Computed values

compound, space group, functional, mean electron mass [m_e]
monoclinic Sn2Cs4BrCl3I4, C2/m, GGA-PBEsol, 0.22